When Y₃Zr₂N₄ (#164) is calculated with DFT-r2SCAN, the shear modulus is 76 GPa and the Young's modulus is 194 GPa.